Calculated properties

monoclinic ZrMgSe3 (space group C2/m)
functional: r²SCAN+rVV10
volume: 24.2 Å^3/atom

tetragonal Pd2ZnSiO5 (space group I41/a)
functional: r2SCAN meta-GGA
volume: 13.7 Å^3/atom

PdHfO2 (space group R-3m)
functional: HSE06 hybrid DFT
calculated band gap: 0.46 eV

monoclinic Mn4Tl4KCs7Br12Cl12 (space group Cm)
functional: r²SCAN+rVV10
maximum on-site magnetic moment: 4.25 Bohr magnetons
J_s: 0.00 T
energy change from FM to the most stable non-FM ordering: -50 meV per magnetic atom